Simulation summary

Task: estimate the HSE06 result for the (11-20) surface of Hf2N2Se (P6_3/mmc, hexagonal) (d_slab = 3.6 Å).
Answer: electron affinity 4.12 eV

Q: What does PBEsol give for a (110)-oriented slab of IrCoAl2 (~10 Å thick, outermost Al replaced by Cu)?
A: The work function is 5.06 eV.

Q: What does PBEsol give for TiFeCoGa (F-43m, cubic)?
A: The volume is 11.8 Å³ per atom.

Q: What does PBEsol give for a neutral fluorine vacancy (site 1 of 2) in Ba2GeTe2F2 (P-4m2, tetragonal) (28-atom simulation cell, with respect to the elemental phases)?
A: The formation energy is 5.98 eV.

Task: estimate the PBEsol result for SrYZn2Ga2 (P-3m1, trigonal) (remark: without LO-TO splitting).
Answer: highest zone-center phonon frequency 208 cm⁻¹

Q: What does HSE06+D3 give for La2PbI2 (C2/m)?
A: The lattice constant a is 8.032 Å, the lattice constant b is 4.653 Å, the lattice constant c is 11.29 Å, the density is 5.982 g/cm³, the mean distance to the nearest neighbour is 3.261 Å and the mean distance from Pb to its 6 nearest neighbours is 3.230 Å.

Task: estimate the HSE06 result for gallium incorporated on the lead sublattice (site 1 of 2) in Mg2Pb3S5 (C2/m, monoclinic) (1 of 12 replaced).
Answer: calculated widest gap near the Fermi level 0.469 eV and calculated gap between filled and empty levels 0.000 eV

Task: estimate the PBEsol+SOC result for gallium incorporated on the silicon sublattice in epsilon-FeSi-type NiSi (dopant: Ga, 25%).
Answer: density of states within about 0.4 eV of the Fermi level 0.325 states/eV per atom

Task: estimate the PBEsol result for tantalum incorporated on the copper sublattice in Ba2CuO3 (Immm, orthorhombic) (1 of 5 replaced).
Answer: density of states within about 0.4 eV of the Fermi level 0.164 states/eV per atom

Task: estimate the HSE06 result for the (110) surface of ZrAu2Ga (Fm-3m) (4.6 Å film).
Answer: work function 4.21 eV

Q: What does PBEsol give for a neutral palladium vacancy in palladinite (PdO) (in the oxygen-rich limit, using a cell of 32 atoms)?
A: The formation energy is -0.17 eV.

Task: estimate the vdW-DF2 result for a neutral nitrogen vacancy (site 3 of 4) in KCN4HO5 (Cc, monoclinic) (cell size N_atoms = 24).
Answer: net spin moment of the cell 1 μB and largest spin moment on one atom 0.413 μB

Q: What does HISS give for the (100) surface of NbNiAs (Pnma, orthorhombic) (d_slab = 12.5 Å)?
A: The work function is 5.20 eV.

Task: estimate the PBEsol result for Nb2VO6 (P4_2/mnm, tetragonal) (remark: not the ground state).
Answer: density of states within about 0.4 eV of the Fermi level 0.490 states/eV per atom, spin polarisation near the Fermi level 31.35 % and largest spin moment on one atom 1.553 μB

Q: What does PBEsol give for a neutral nitrogen interstitial in Hf3Zr2CN4 (C2/m, monoclinic) (30-atom simulation cell, with respect to the elemental phases)?
A: The formation energy is 2.81 eV.

Q: What does optB88-vdW give for YbRu2P2 (I4/mmm, tetragonal)?
A: The density of states within about 0.4 eV of the Fermi level is 0.327 states/eV per atom.

Task: estimate the PBEsol result for Ba3Sc2ZrO9 (P-3m1, trigonal).
Answer: density of states within about 0.4 eV of the Fermi level 0.806 states/eV per atom

Task: estimate the SCAN+rVV10 result for a (110)-oriented slab of Cs2In2As2S (thickness: approx. 12 Å, indexing: ordered cell).
Answer: electron affinity 2.21 eV

Q: What does r2SCAN give for indium incorporated on the ruthenium sublattice in B2 RuAl (1 of 16 replaced)?
A: The substitution energy is 0.95 eV.

Task: estimate the WC result for bismuth incorporated on the magnesium sublattice in MgTiF6 (Fm-3m, cubic) (1 of 4 replaced).
Answer: net spin moment of the cell 1 μB and largest spin moment on one atom 0.297 μB

Task: estimate the r2SCAN+rVV10 result for Sr3HfV2O9 (P-3m1, trigonal).
Answer: density of states within about 0.4 eV of the Fermi level 0.205 states/eV per atom, spin polarisation near the Fermi level 98.16 % and largest spin moment on one atom 0.880 μB

Q: What does r2SCAN+SOC give for neutral tantalum on the germanium site in Ta4AlGe (I422, tetragonal) (24-atom simulation cell, with respect to the elemental phases) (remark: doubtful: it includes the strain energy of another functional's geometry)?
A: The formation energy is 3.67 eV.

Q: What does LAK give for the (110) surface of BaAu2Si (I41/amd) (3.8 Å film) (remark: doubtful: it includes the strain energy of another functional's geometry)?
A: The surface energy is 0.49 J/m².

Q: What does PBEsol give for a neutral Se vacancy in BaAu2SiSe4 (I222) (32-atom cell, from the pure elements)?
A: The formation energy is 1.32 eV.

Q: What does v2-sregTM give for EuCdSn (P63mc) (remark: doubtful)?
A: The density of states within about 0.2 eV of the Fermi level is 1.754 states/eV per atom.

Q: What does HSE03 give for ordered PbS0.25Se0.5Te0.25 (R3m, rhombohedral)?
A: The calculated smallest direct gap is 0.790 eV.

Task: estimate the GAM result for a neutral Cu vacancy (next to 10 Zn) in MgCu3Zn9 (P-1) (26-atom cell, from the pure elements) (remark: doubtful: it includes the strain energy of another functional's geometry).
Answer: formation energy 0.76 eV

Task: estimate the HISS result for the neutral carbon interstitial in WNi2 (P6/mmm, hexagonal) (cell size N_atoms = 36) (remark: doubtful).
Answer: density of states within about 0.4 eV of the Fermi level 0.419 states/eV per atom

Task: estimate the HSE06 result for the (100) surface of Zr2Pt2Ga (C2/c, monoclinic) (d_slab = 8.8 Å).
Answer: density of states within about 0.2 eV of the Fermi level 0.454 states/eV per atom

Task: estimate the PET-OMat-S (machine-learned potential) result for FeRhNi2 (I4/mmm, tetragonal).
Answer: shear modulus (Hill average) 81.53 GPa, Young's modulus (Hill average) 209.3 GPa, elastic constant C11 216.3 GPa, elastic constant C12 144.6 GPa, elastic constant C13 123.3 GPa and elastic constant C33 234.9 GPa

Q: What does WC give for the (0001) surface of ordered W0.6Mo0.4 (R-3m, rhombohedral) (d_slab = 4.5 Å)?
A: The density of states within about 0.2 eV of the Fermi level is 0.884 states/eV per atom.

Q: What does HSE06 give for the (110) surface of CdSbO2Cl (P2_1/m, monoclinic) (d_slab = 13.2 Å)?
A: The calculated smallest direct gap is 3.535 eV.